[ωB97X-D3(BJ)] entrance-channel complex of the protolysis ReF₆(g) + (CH₃)₃CNH₂(g) → Re((CH₃)₃CNH)F₅(g) + HF(g), doublet state: rhenium–fluorine distance for the bond that the reaction cleaves = 1.88 Å, MBO(Re–F) for the bond broken during the reaction = 0.92, hydrogen–nitrogen distance for the bond that the reaction cleaves = 1.02 Å, MBO(H–N) for the bond broken during the reaction = 0.95, distance between the Re and N atoms that become bonded in the reaction = 2.21 Å, Re–N Mayer BO (bond made in the reaction) = 0.61